Simulation summary

At the r2SCAN level, the hexagonal Ni4LaB(10-11) surface [P6/mmm, #191] (no spin) shows a work function Φ of 3.37 eV.
At the r2SCAN level, tetragonal Sc2ThLaBaSiSbS [P4/nmm, #129] shows a volume of 28.1 Å³ per atom.